{"compound": "wurtzite GaN", "space_group": "P6_3mc", "system": "Zn_Ga–Zn_Ga complex, charge 0, spin 1, about Cs symmetry, nucleus: Zn with 4 N at 1.99 to 2.06 Å, part of the defect, 2.06 Å from the atom with the most spin, mean of 2 alike", "method": "DD-PBE0 on HSE06 geometries", "remark": "probably depends on the cell's size", "⁶⁷Zn quadrupolar coupling constant C_Q [MHz]": 21.5, "net unpaired spin inside the atomic Voronoi polyhedron [electrons]": 0.046}
{"compound": "bare anatase TiO2(101)", "system": "O atom (bonded to C, and to Ti of the surface; one of 2 alike) of intact adsorbed W(CO)6, coverage 0.86 per nm²", "method": "HSE06 ΔSCF on r2SCAN+rVV10 geometries", "remark": "its lab check passed, but had no case like this", "BE(O 1s) relative to E_vac of the surface prior to adsorption (single-line experimental calibration) [eV]": 539.44, "O 1s chemical shift referenced to the substrate's own O 1s line [eV]": 3.80}
{"compound": "an O dangling bond (backed by one Al) near the interface of amorphous Al2O3 on monolayer MoS2", "system": "0.9 Å into the amorphous Al2O3 from interface 2, total charge 0, reaction: O-H + H′2 → O-H′ + HH′", "method": "r2SCAN+rVV10", "remark": "one path at one site in one model; not checked against measurements", "IS energy vs. isolated neutral passivated site + H2(g) [eV]": 0.03, "transition-state energy relative to the isolated neutral passivated site and gas-phase H2 [eV]": 1.81, "E_FS relative to isolated neutral passivated site + H2(g) [eV]": 0.03}
{"compound": "three-coordinated Si defect (2 × Si, 1 × O neighbors) near the interface of Si(001) with Al2O3", "system": "0.6 Å into the Si from interface 1, the upper (001) face of Si against Al2O3, total charge 0, reaction: among the atoms of Si-H + HCl, a step that breaks Si-H and O-H and forms Si-Cl, Al-O and H-H", "method": "r2SCAN+rVV10", "remark": "one path at one site in one model; the products have a lower arrangement; not checked against measurements", "energy of the final state relative to the initial state [eV]": 0.43}
{"compound": "gaseous SiF4(NH3)", "system": "name: amminetetrafluorosilicon", "method": "binary-encounter-Bethe (BEB) theory on G0W0 levels//ωB97X-D3(BJ)", "remark": "not checked against measurements", "Maxwellian electron-impact ionization rate coefficient at T_e = 2 eV [m³/s]": 2.7e-17, "Maxwellian electron-impact ionization rate coefficient at T_e = 3 eV [m³/s]": 4.6e-16, "Maxwellian electron-impact ionization rate coefficient at T_e = 5 eV [m³/s]": 5.2e-15, "Maxwellian electron-impact ionization rate coefficient at T_e = 10 eV [m³/s]": 4.2e-14}
{"compound": "OH-terminated β-Ga2O3(010) with 5.8 terminal and 5.8 bridging hydroxyls per nm²", "system": "F atom (in F5W; bonded to W) of the adsorbed product of the step O-H* + WF6 → O-WF5* + HF, coverage 0.73 × 10¹⁴ cm⁻²", "method": "r2SCAN ΔSCF on r2SCAN+rVV10 geometries", "remark": "not checked against measurements; the product may have lower forms; less sure, as electrons probably drifted into a level that the hole pulls down", "F 1s core-level shift (CLS) from the line of F bound to W in gas-phase WF6 [eV]": -3.32, "final-state contribution to the F 1s core-level shift relative to F bonded to W in gas-phase WF6 [eV]": -1.07}
{"compound": "bare RuO2(110) surface", "system": "etch step CF4(g) → CF3 (on 1 Ru) + F (on 1 Ru), where the CF3 is held only through its F, with no bond from its C to the surface (CF4 breaking its C-F bond), surface area of 1.18 nm² per cell", "method": "transition-state theory on RPBE//r2SCAN+rVV10", "remark": "not checked against measurements; its electronic state is in doubt; r2SCAN+rVV10's magnetism here may be an artefact", "log10 r (r in s⁻¹ per free site) from the gas phase at 1 Torr, 25 °C": -30.1, "log10 r (r in s⁻¹ per free site) from the gas phase at 1 Torr, 250 °C": -16.1, "log10 r (r in s⁻¹ per free site) from the gas phase at 1 Torr, 600 °C": -8.4}
{"compound": "bare (110) surface of GaAs", "system": "etch step *AsH + HCl(g) → Cl (on 1 Ga) + *AsH-H (HCl splitting its H-Cl bond; once the site has reacted with 1 HCl), simulation cell of 1.35 nm²", "method": "rev-vdW-DF2//r2SCAN+rVV10", "remark": "not checked against measurements", "energy change on adsorption of the intact reactant (negative if bound) [eV]": -0.67, "reaction energy ΔE_r (product relative to isolated reactants) [eV]": -0.38}
{"compound": "sodium and indium co-doped zinc blende ZnO, 25 at.% Na and 25 at.% In on the cation sublattice", "system": "relaxed lattice parameters and positions (zero stress), one Zn24Na12In12O48 SQS, no configurational averaging", "method": "r2SCAN", "remark": "the same calculation in HSE06 missed its lab check; a structure has almost no gap, so the k-mesh may be too coarse", "computed E_gap (counting any defect levels) [eV]": 0.16}
{"compound": "fragmentation of surface-bound SiI3CH2CHCH2 into CH2CHCH2 and SiI3 adsorbates on NiSi(010) (Ni and Si in the terminating layer, unit cell edges b < a < c)", "method": "r2SCAN+rVV10//rev-vdW-DF2", "remark": "the same calculation in rev-vdW-DF2 missed its lab check; only an estimate, as no saddle converged", "activation energy from the adsorbed reactant [eV]": 0.77, "transition-state energy referenced to the vapour-phase reactant [eV]": -1.96}
{"compound": "Si(110) surface with each topmost Si atom bonded to one F atom", "system": "etch step (*Si)(*SiF)2SiF + F2(g) → (*Si)(*SiF)SiF2 + *SiF2 (F2 breaking the Si-Si chain bond), simulation cell of 1.25 nm²", "method": "transition-state theory on RPBE//r2SCAN+rVV10", "remark": "r2SCAN+rVV10 missed its lab check on barriers; a lower path may exist; for an etchant aimed at that atom, though a free one may go elsewhere", "log₁₀ of the barrier-crossing rate (s⁻¹ per free site) from the gas phase at 25 °C and 1 Torr": -2.3, "log₁₀ of the barrier-crossing rate (s⁻¹ per free site) from the gas phase at 250 °C and 1 Torr": 0.2, "log₁₀ of the barrier-crossing rate (s⁻¹ per free site) from the gas phase at 600 °C and 1 Torr": 1.7}
{"compound": "slab model of the orthorhombic Pca21 HfO2 (100) surface (free-standing, 6 cation layers)", "system": "polar axis [001], bare (1×2) slab, 2 Dy on Hf sites and 1 oxygen vacancy per 51 Å², dopants in the 2nd cation layer", "method": "r2SCAN+rVV10", "remark": "not checked against measurements", "average effective coordination number (ECN) of dysprosium atoms": 6.3, "⟨d_bond⟩ of Dy [Å]": 2.252, "average Bader charge of Dy [e]": 2.07, "shortest interatomic distance d(Dy–Dy) [Å]": 3.38, "minimum Dy–oxygen vacancy separation [Å]": 1.65, "mean bond-vector change far from the dopant atoms [Å]": 0.03}
{"compound": "Ga-doped MgZnO2 (Pmc2₁) with 3.12% of the Zn sites replaced by Ga (6.6×10²⁰ cm⁻³)", "system": "chemically ordered alloy, periodic neutral impurities, r2SCAN lattice of the undoped host, spin-orbit coupling neglected", "method": "LAK on r2SCAN geometries", "remark": "the same calculation in HSE06 missed its lab check", "computed ΔE_g on doping (host-like band edges) [eV]": -0.053}
{"compound": "post-reaction complex for the gas-phase ligand metathesis ReCl5 + BH3 → ReHCl4 + BH2Cl", "system": "2S+1 = 3", "method": "ωB97X-D3(BJ)", "entropy with respect to the infinitely separated reactants (298 K, 1 bar) [J/(mol K)]": -136.4, "Re–B bond length (additional bond between the reactants) [Å]": 2.59, "Mayer bond order for the additional inter-reactant Re-B bond": 0.26, "Re–H bond length (additional bond between the reactants) [Å]": 1.75, "Mayer bond order for the additional inter-reactant Re-H bond": 0.51, "Cl–B bond length (additional bond between the reactants) [Å]": 1.89}
{"compound": "(101) surface of α-cristobalite SiO2 with 4.9 Q³ silanols/nm²", "system": "band of the bend of OH bonded to Hf (mixed with the bend of OH bonded to Hf and Si; one mode per cell) at the reacting site after the step Hf-O-H* + SiCl4 → Hf-O-SiCl3* + HCl (earlier: HfCl4 binds at O-H and loses Cl as HCl, then H2O replaces the grafted group's Cl with OH, releasing HCl (three times)), in-plane cell area of 1.6 nm²", "method": "r2SCAN+rVV10", "remark": "the product may have lower forms; less sure, as it couples to atoms that were held", "band composition (share of the assigned motion) [%]": 39}
{"compound": "gaseous AlF2I", "system": "name: difluoroiodoaluminium", "method": "binary-encounter-Bethe (BEB) theory on G0W0 levels//ωB97X-D3(BJ)", "remark": "not checked against measurements", "E(σ_max) for electron-impact ionization [eV]": 74}
{"compound": "silicon-doped InSb (F-43m) with a dopant concentration of 4.5×10²⁰ atoms/cm³ (3.12% of the indium replaced)", "system": "ordered neutral dopants, r2SCAN+rVV10 lattice parameters of the pristine host, spin-orbit coupling neglected", "method": "r2SCAN", "remark": "the same calculation in HSE06 missed its lab check; the doped cell's gap is inverted", "computed ΔE_g on doping (host-like band edges) [eV]": -0.111}
{"compound": "4H-SiC(0001):OH, with a 1:1 ratio of OH to top-layer Si atoms", "system": "ordered monolayer of the silanetriol C10H7F17O3Si (O-H* + R-Si(OH)3 → O-Si(OH)2R* + H2O, R = 1H,1H,2H,2H-perfluorodecyl), Γ = 3.05 molecules nm⁻², 1/cell", "method": "rev-vdW-DF2", "remark": "on the hexagonally stacked one of this polytype's two terraces; the silanes aren't cross-linked; the reference surface relaxed to a lower form", "n(gauche) for the tail bonds [per cell]": 0, "average number of bonds to the surface [per molecule]": 1, "Si(molecule)–O(surface) bond length [Å]": 1.64}
{"compound": "monoclinic ZrO2", "space_group": "P21/c", "system": "Cl on O's site next to Ge on Zr's site, charge 0, spin 1/2, on the O site with 3 Zr at a mean 2.09 Å, about C1 symmetry, nucleus: Ge with 4 O at 1.82 to 2.16 Å and 1 Cl at 2.43 Å, part of the defect and with the most spin", "method": "DD-PBE0 on HSE06 geometries", "remark": "this charge is never the stable one", "net unpaired spin inside the atomic Voronoi polyhedron [electrons]": 0.433}
{"compound": "wurtzite AlN", "space_group": "P63mc", "system": "Zn on Al's site next to a vacancy of N, net spin 0 μB at charge 0 and 1 μB at charge -1", "method": "HISS", "remark": "such values missed their lab check", "Franck–Condon shift d_FC in charge state 0, from the geometry of charge state -1 [eV]": 0.96, "mean number of phonons emitted (Huang–Rhys factor) on relaxing in charge state 0 from the charge -1 geometry": 20, "effective phonon energy ħΩ in charge state 0, along the 0/-1 configuration coordinate [meV]": 42, "Franck–Condon shift d_FC in charge state -1, from the geometry of charge state 0 [eV]": 0.92, "mean number of phonons emitted (Huang–Rhys factor) on relaxing in charge state -1 from the charge 0 geometry": 19, "effective phonon energy ħΩ in charge state -1, along the 0/-1 configuration coordinate [meV]": 43}
{"compound": "monolayer of SnS-type Si2SeTe whose upper sublayer holds Si and Se and whose lower sublayer holds Si and Te", "system": "displacement oriented along the diagonal, cell and atoms relaxed", "method": "LDA", "remark": "not checked against measurements; rough, as the gap is nearly or fully closed; the gap closes away from the polar form, so it's sensitive to the k-mesh; the gap closes, so it's sensitive to the k-mesh", "energy relative to the polar phase [meV per 4-atom cell]": 15.84}
{"compound": "polar orthorhombic (Pca21) Hf0.5Zr0.5O2 with Sc on 12.5% of the cation sites and compensating vacancies on 3.12% of the O sites", "system": "(001)-oriented film at +2% biaxial strain, single Hf14Zr14Sc4O62 special quasirandom structure, lowest unconstrained polarization-switching path found for 32 formula units", "method": "r2SCAN", "remark": "not checked against measurements", "polarisation switching barrier [meV per formula unit]": 18.9}
{"compound": "a-Ga-Zn-O (cation ratio Ga:Zn = 5:1)", "system": "Ga atom (bonded to 4 O; 3.04 Å from the defect) (the higher in shift of 2 such) at an O vacancy holding two H (charge 0; as two H on metals; the missing O was bonded to 3 Ga; nearest metals Ga at 1.8 Å, Ga at 2.1 Å, Ga at 2.2 Å, Ga at 3.1 Å and Zn at 3.4 Å)", "method": "r2SCAN", "remark": "not checked against measurements; a learned potential made the glass; with the core hole its sign may differ", "initial-state contribution to the Ga 1s binding energy shift from the average over Ga atoms in the defect-free film [eV]": 0.20, "ΔE_B(Ga 1s, initial state) with respect to the same site in the defect-free cell [eV]": 0.18}
{"compound": "Ir(111), with a quarter layer of O in fcc hollows (2×2)", "system": "band of the antisymmetric C-H stretch of CH3 bonded to Pt (6 modes per cell) at the reacting site after the step Pt(MeCp)Me3 → C9H15Pt* + H* (Pt(MeCp)Me3 dissociates at a C-H bond of the ring's methyl), 1.0 nm² cell", "method": "PBEsol", "remark": "the product may have lower forms", "mean bond distance of the stretching bonds [Å]": 1.102}